crystal & symmetry & theory & valley splitting of the valence edge in HSE06 [meV] & excess of the least direct gap over the band gap with spin-orbit coupling in HSE06 [eV] \\
\hline
Ag2HgSnTeSe3 & #1 & HSE06 with spin-orbit coupling & 0.000 & 0.00 \\
Cu2In2TeS3 & #5 & HSE06 with spin-orbit coupling & 0.000 & 0.00 \\